First-principles data

PBEsol on rescaled r²SCAN geometries run on Ta2C (P-3m1), F migration by the interstitial mechanism (remark: not checked against measurements) finished: migration barrier for diffusion within the (001) plane (without zero-point energy) = 1.69 eV, migration barrier for diffusion within the (001) plane (with zero-point energy from r2SCAN) = 1.66 eV